- α-cristobalite SiO2(101) with 4.9 single silanols per nm², reaction O-AlMeCl* + NH3 → O-AlMe(NH2)* + HCl (co-reactant's ligand exchange; following O-H* + AlMe2Cl → O-AlMeCl* + CH4; the grafted Al is bonded to one O and one OH of the surface), 1.63 nm² cell: HSE06-D3(BJ)//r²SCAN+rVV10 (remark: not checked against measurements; includes a rearrangement of the surface) ΔE_ads of the pre-reaction complex (negative when bound) -1.30 eV